Simulation summary

Formula, Space group, System, Functional, Result
ordered Hf0.5Ti0.5O2(010), No. 18, t_film = 7.6 Å, rSCAN, electron affinity 3.9 eV
SrAl2Si2, No. 164, "Ge at the Al position, 1/12 substitution", GGA-PBEsol, substitution energy 0.5 eV
In4Ga2P3Sb3, No. 25, "Cd at the In position (site 2 of 4), 25% Cd-doped", GGA-PBE, calculated gap between filled and empty levels 0.000 eV
Ga2NP(11-20), No. 160, t_film = 3.6 Å, GGA-PBEsol, ionization energy 5.7 eV